Calculated properties

At the DFT (PBEsol) level, Ag substituting for Pd in YPdAl5 (space group P4/mmm) (1 in 4) shows a substitution energy E$_{sub}$ of 2.2 eV.
At the hybrid DFT (HSE06) level, ordered Mg$_{0.5}$Hg$_{0.25}$Zn$_{0.25}$Se$_{0.5}$S$_{0.5}$ (space group C2) shows a hole eff. mass (directional harmonic avg.) of 0.435 mₑ and a ΔH$_{mix}$ relative to Mg$_{2}$HgZnSe$_{4}$ (I$\bar{4}$2m) and Mg$_{2}$HgZnS$_{4}$ (I$\bar{4}$2m) of 4.017 meV/atom.
According to DFT (PBEsol), a neutral vacant Zn site (Va$_\text{Zn}$) (4-fold site) in Sr$_{2}$Au$_{4}$AgZn$_{3}$ (space group P$\bar{4}$m2) (relative to the pure elements, supercell of 30 atoms) has a formation energy E$_{f}$ of 0.9 eV.
At the PBEsol+D3(BJ) level, AgSb$_{2}$Te$_{4}$ (space group R$\bar{3}$m) shows a calculated VBM–CBM gap of 0.0 eV.
At the DFT (r2SCAN) level, BaSc$_{4}$Ga$_{5}$ (space group P4/mmm) shows a cell volume per atom of 21 Å3/atom.
According to DFT (r2SCAN), Cs$_{2}$GeP$_{2}$ (space group Ibam) has a calculated max. energy gap near E$_{F}$ of 1.446 eV and a calculated E$_{gap}$ (HOMO-LUMO) of 1.446 eV.
At the DFT (r2SCAN) level, CoGa$_{2}$ (space group I4/mmm) shows a mean density of states in a window of roughly ±0.2 eV centred on E$_{F}$ of 0.529 states/eV per atom.
According to mBEEF, a LaPtPdGa$_{2}$(100) slab (space group P4/nmm) (6.5 Å thick film) (remark: doubtful: it includes the strain energy of another functional's geometry) has a surface energy per unit area of 1.2 J/m^2.
At the hybrid DFT (HSE06) level, Ge$_{2}$Bi$_{2}$Se$_{5}$ (space group P$\bar{3}$m1) shows a calculated lowest direct band-gap energy E$_{dir}$ of 0.803 eV.
According to HSE03, the (111) surface of Cs2WBr6 (space group Fm-3m) (12.2 Å film) has a calculated VBM–CBM gap of 0.0 eV.
At the N12 level, Pd$_{2}$Au$_{3}$In$_{8}$ (space group Cmmm) shows a mean density of states in a window of roughly ±0.4 eV centred on E$_{F}$ of 0.363 states/eV per atom.
At the DFT (PBEsol) level, an AuSn$_{2}$(001) slab (space group C2/c) (8.6 Å thick film) shows a mean density of states in a window of roughly ±0.2 eV centred on E$_{F}$ of 0.514 states/eV per atom.